Calculated properties

compound; symmetry; method; calculated VBM–CBM gap [eV]
Ag1 Al3 Cu1 Pt1; Pmm2; DFT-HSE06; 0.00